First-principles data

Q: What does optB88-vdW//rev-vdW-DF2 give for the decomposition of surface-bound Co(CO)$_3$(NO) to surface-bound Co(CO)$_2$(NO) and CO on silicon-terminated CoSi$_2$(111) (remark: the same calculation in rev-vdW-DF2 missed its lab check; the saddle is mainly another motion than the bond's breaking; a reactant or product has no intact minimum)?
A: The E$_a$ from the adsorbed reactant is 0.63 eV and the E$_a$,app (from the gas-phase reactant) is 0.11 eV.

Task: estimate the optB88-vdW//rev-vdW-DF2 result for loss of a C atom from CNH* to the Co(0001) surface, leaving NH* + C* (remark: the same calculation in rev-vdW-DF2 missed its lab check).
Answer: E$_a$ from the adsorbed reactant 1.27 eV

Q: What does optB88-vdW//rev-vdW-DF2 give for CH$_3$NH* → CH$_2$NH* + H* on the Al-terminated θ-CuAl$_2$(001) surface (remark: the same calculation in rev-vdW-DF2 missed its lab check; the barrier may be too low, as DFT didn't follow the whole path)?
A: The E$_a$ from the adsorbed reactant is 1.36 eV.

Task: estimate the RPBE//rev-vdW-DF2 result for cleavage of hydrogen from surface-bound C$_2$H$_2$, with CHC and H both staying adsorbed, on tetragonal MoSi$_2$(112) terminated by silicon.
Answer: E$_a$ from the adsorbed reactant 0.98 eV and E$_a$,app (from the gas-phase reactant) -0.66 eV

Q: What does RPBE//rev-vdW-DF2 give for the breakup of surface-bound Al(CH$_3$CH(CH$_2$)CH$_3$)F into AlF and CH$_3$CH(CH$_2$)CH$_3$ adsorbates on aluminum-terminated gamma-TiAl(110)?
A: The E$_a$ from the adsorbed reactant is 0.54 eV.

Q: What does rev-vdW-DF2 give for bond cleavage in SiHCH$_3$* to yield CH$_3$* and SiH* on the Si-terminated TiSi(210) slab (bulk cell with b < c < a) (remark: this method missed its lab check)?
A: The E$_a$ from the adsorbed reactant is 1.25 eV.

Task: estimate the optB88-vdW//rev-vdW-DF2 result for the dehydrogenation of Hacac* to acac* and H* over Ir(211) (Hacac: acetylacetone (enol), acac: acetylacetonate) (remark: the same calculation in rev-vdW-DF2 missed its lab check).
Answer: E$_a$ from the adsorbed reactant 0.74 eV and E$_a$,app (from the gas-phase reactant) -1.53 eV

Task: estimate the rev-vdW-DF2 result for the reaction Ni(CH3C(CH2)CH3)Cl* → NiCl* + CH3C(CH2)CH3* on Al/Ni-terminated NiAl(110) (remark: this method missed its lab check; only an estimate, as no saddle converged).
Answer: E$_a$ from the adsorbed reactant 1.36 eV

Task: estimate the r2SCAN+rVV10//rev-vdW-DF2 result for the reaction AlH2(Me-amd)* → AlH(Me-amd)* + H* on Ru(0001) (Me-amd: N,N'-dimethylacetamidinate) (remark: the same calculation in rev-vdW-DF2 missed its lab check).
Answer: E$_a$ from the adsorbed reactant 0.05 eV and E$_a$,app (from the gas-phase reactant) -4.04 eV

Task: estimate the r2SCAN+rVV10//rev-vdW-DF2 result for the elementary step AlHBr* → AlBr* + H* at the Al/Sc-terminated (111) surface of Al$_3$Sc (remark: the same calculation in rev-vdW-DF2 missed its lab check).
Answer: E$_a$ from the adsorbed reactant 0.31 eV

Task: estimate the optB88-vdW//rev-vdW-DF2 result for OH_ads → H_ads + O_ads on O-precovered Rh(111), with 11.9 × 10^14 O atoms/cm² already on the surface (A = 1.01 nm²) (remark: the same calculation in rev-vdW-DF2 missed its lab check on clean surfaces' barriers).
Answer: E$_a$ from the adsorbed reactant 1.55 eV, reverse reaction barrier with respect to separately adsorbed products 0.89 eV and transition-state destabilization relative to the clean surface, both energies referenced to the gas (positive = less stable) 1.31 eV

Task: estimate the rev-vdW-DF2 result for the reaction MeCpH* → (MeCp)* + H* on Pt(111) (MeCpH: 1-methylcyclopentadiene) (remark: this method missed its lab check).
Answer: E$_a$ from the adsorbed reactant 0.70 eV and E$_a$,app (from the gas-phase reactant) -1.72 eV

Task: estimate the r2SCAN+rVV10//rev-vdW-DF2 result for the reaction Mo(NH2)Cp2* → MoCp2* + NH2* on Mo/N-terminated β-Mo2N(001) (remark: the same calculation in rev-vdW-DF2 missed its lab check).
Answer: E$_a$ from the adsorbed reactant 0.49 eV

Task: estimate the optB88-vdW//rev-vdW-DF2 result for the reaction CH* → C* + H* on Ni/Si-terminated NiSi(111) precovered with 7.8 Si per nm² (1.16 nm² cell) (remark: the same calculation in rev-vdW-DF2 missed its lab check on clean surfaces' barriers; the surface itself rearranges).
Answer: E$_a$ from the adsorbed reactant 2.13 eV and reverse reaction barrier with respect to separately adsorbed products 1.66 eV

Task: estimate the rev-vdW-DF2 result for the elementary step SiHF$_2$* + * → SiF$_2$* + H* on C54-TiSi$_2$(111) with Si termination (remark: this method missed its lab check).
Answer: E$_a$ from the adsorbed reactant 0.24 eV

Task: estimate the r2SCAN+rVV10//rev-vdW-DF2 result for the elementary step Al(CH$_3$)ClF* → Al(CH$_3$)Cl* + F* at the Al/Ir-terminated (110) surface of IrAl (remark: the same calculation in rev-vdW-DF2 missed its lab check).
Answer: E$_a$ from the adsorbed reactant 1.09 eV and E$_a$,app (from the gas-phase reactant) -1.26 eV

Task: estimate the rev-vdW-DF2 result for the bond scission of adsorbed SiF$_4$ that gives SiF$_3$* and F* on molybdenum (111) (remark: this method missed its lab check; DFT didn't follow the whole path).
Answer: E$_a$ from the adsorbed reactant 0.09 eV and E$_a$,app (from the gas-phase reactant) -0.23 eV

Q: What does RPBE//rev-vdW-DF2 give for the reaction Ti(N(CH3)2)3(Cp)* → Ti(CH3NCH2)(N(CH3)2)2(Cp)* + H* on Al-terminated Al3Ti(110) (remark: the reactant is unbound in this method, so this means little)?
A: The E$_a$ from the adsorbed reactant is 1.65 eV.

Task: estimate the r2SCAN+rVV10//rev-vdW-DF2 result for *CH$_2$N → *HCN + *H on RuAl(100) (Al-terminated) (remark: the same calculation in rev-vdW-DF2 missed its lab check).
Answer: E$_a$ from the adsorbed reactant 1.78 eV

Q: What does RPBE//rev-vdW-DF2 give for *AlH$_2$Cl → *AlH$_2$ + *Cl on Al$_3$Ta(110) (Al-terminated)?
A: The E$_a$ from the adsorbed reactant is 0.60 eV and the E$_a$,app (from the gas-phase reactant) is -1.04 eV.

Q: What does r2SCAN+rVV10//rev-vdW-DF2 give for the reaction SiHF2* → SiF2* + H* on Ni-terminated δ-Ni2Si(100) (axes b < a < c) (remark: the same calculation in rev-vdW-DF2 missed its lab check; the top lies below the separated reactants or products)?
A: The E$_a$ from the adsorbed reactant is 0.34 eV.

Task: estimate the optB88-vdW//rev-vdW-DF2 result for the elementary step *Ti(NH$_3$)F$_4$ → *Ti(NH$_2$)(HF)F$_3$ on the N/Ti-terminated (100) surface of TiN (remark: the same calculation in rev-vdW-DF2 missed its lab check).
Answer: E$_a$ from the adsorbed reactant 1.53 eV

Task: estimate the r2SCAN+rVV10//rev-vdW-DF2 result for the dissociation of (CH$_3$)$_3$CNH$_2$* into (CH$_3$)$_3$CNH* and H* on N-terminated ε-TaN(10$\bar{1}$1) (remark: the same calculation in rev-vdW-DF2 missed its lab check).
Answer: E$_a$ from the adsorbed reactant 0.86 eV and E$_a$,app (from the gas-phase reactant) -1.30 eV

Q: What does rev-vdW-DF2 give for the reaction cyclo[CH(O)CH2CHCHCHCHCH2CH]* → cyclo[C(O)CH2CHCHCHCHCH2CH]* + H* on Cu(111) (remark: this method missed its lab check)?
A: The E$_a$ from the adsorbed reactant is 0.80 eV.

Q: What does rev-vdW-DF2 give for the surface reaction AlH(CH$_2$CHCH$_2$)_ads → AlH_ads + CH$_2$CHCH$_2$_ads at the Al/Rh-terminated (110) surface of RhAl (remark: this method missed its lab check)?
A: The E$_a$ from the adsorbed reactant is 0.85 eV.

Q: What does r2SCAN+rVV10//rev-vdW-DF2 give for the dissociation of adsorbed SiF$_3$CH$_3$ into adsorbed SiF$_2$CH$_3$ and adsorbed F on the Ru/Si-terminated (110) surface of CsCl-type RuSi (remark: the same calculation in rev-vdW-DF2 missed its lab check)?
A: The E$_a$ from the adsorbed reactant is 1.18 eV and the E$_a$,app (from the gas-phase reactant) is 0.83 eV.

Task: estimate the rev-vdW-DF2 result for the reaction SiHI* → SiI* + H* on Si-terminated ZrSi2(021) (axes c < a < b) (remark: this method missed its lab check).
Answer: E$_a$ from the adsorbed reactant 0.26 eV

Task: estimate the RPBE//rev-vdW-DF2 result for RhH(PF$_3$)$_2$* decomposition to RhH(PF$_3$)* + PF$_3$* on an Si-terminated MnP-type RhSi(011) slab with axes labelled so that b < a < c.
Answer: E$_a$ from the adsorbed reactant 1.36 eV

Q: What does RPBE//rev-vdW-DF2 give for the reaction Si2H6* → SiH3SiH2* + H* on Si-terminated tetragonal WSi2(112) (remark: the reactant is unbound in this method, so this means little)?
A: The E$_a$ from the adsorbed reactant is 0.40 eV.

Q: What does r2SCAN+rVV10//rev-vdW-DF2 give for *SiHCl$_2$ → *SiHCl + *Cl on Mo$_3$Si(110) (Si-terminated) (remark: the same calculation in rev-vdW-DF2 missed its lab check)?
A: The E$_a$ from the adsorbed reactant is 0.18 eV.